{"formula": "Li2C2O4·6H2O", "sg": "P-1", "xc": "r²SCAN+rVV10", "mass per unit volume [g/cm³]": 1.68, "E_coh [eV per atom]": 4.15}
{"formula": "GaY4N5", "sg": "Pmn2_1, No. 31", "xc": "DFT (r2SCAN)", "mass per unit volume [g/cm³]": 5.85, "formation energy with respect to competing phases [meV atom⁻¹]": 36, "E_coh [eV per atom]": 5.99}
{"formula": "Ta9Ba8O27", "sg": "P4/mmm, No. 123", "xc": "DFT (r2SCAN)", "mass per unit volume [g/cm³]": 8.63, "formation energy with respect to competing phases [meV atom⁻¹]": 30, "E_coh [eV per atom]": 6.92, "DOS at E_F [per eV per atom]": 0.22}
{"formula": "TaHf2MnN5", "sg": "Cmc2_1, No. 36", "xc": "DFT (r2SCAN)", "mass per unit volume [g/cm³]": 10.97, "formation energy with respect to competing phases [meV atom⁻¹]": 57, "E_coh [eV per atom]": 6.72, "DOS at E_F [per eV per atom]": 0.17}
{"formula": "Zn2In2NbN5", "sg": "Pna21", "xc": "DFT (r2SCAN)", "mass per unit volume [g/cm³]": 6.33, "formation energy with respect to competing phases [meV atom⁻¹]": 20, "E_coh [eV per atom]": 4.21}
{"formula": "AlGe5", "sg": "Cmcm, No. 63", "case": "no spin", "xc": "DFT (r2SCAN)", "mass per unit volume [g/cm³]": 4.91, "E_coh [eV per atom]": 3.82, "DOS at E_F [per eV per atom]": 0.076}
{"formula": "Ag2SrAs2O7", "sg": "P1, No. 1", "xc": "DFT (r2SCAN)", "mass per unit volume [g/cm³]": 5.25, "E_coh [eV per atom]": 4.23}
{"formula": "high-pressure clinoenstatite (magnesium metasilicate)", "sg": "C2/c, No. 15", "xc": "DFT (r2SCAN)", "mass per unit volume [g/cm³]": 3.30, "formation energy with respect to competing phases [meV atom⁻¹]": 9, "E_coh [eV per atom]": 6.04, "experiment": "MgSiO3 (enstatite, Pbca): density = 3.21 g/cm³ (specific gravity)"}
{"formula": "osmium dinitride", "sg": "R-3, No. 148", "xc": "DFT (r2SCAN)", "mass per unit volume [g/cm³]": 12.86, "formation energy with respect to competing phases [meV atom⁻¹]": 778, "E_coh [eV per atom]": 5.13, "DOS at E_F [per eV per atom]": 0.39}
{"formula": "TiB2", "sg": "I41/amd", "xc": "DFT (r2SCAN)", "mass per unit volume [g/cm³]": 4.55, "E_coh [eV per atom]": 6.78, "DOS at E_F [per eV per atom]": 0.048, "experiment": "TiB2 (P6/mmm): density = 4.5 g/cm³ (pore-free), cohesive energy = 1860 kJ/mol"}
{"formula": "ZrBi2CaS6", "sg": "P2_1/c, No. 14", "xc": "DFT (r2SCAN)", "mass per unit volume [g/cm³]": 4.84, "E_coh [eV per atom]": 4.22}
{"formula": "Ti4C", "sg": "Cmmm", "xc": "DFT (r2SCAN)", "mass per unit volume [g/cm³]": 4.47, "E_coh [eV per atom]": 5.63, "DOS at E_F [per eV per atom]": 0.919}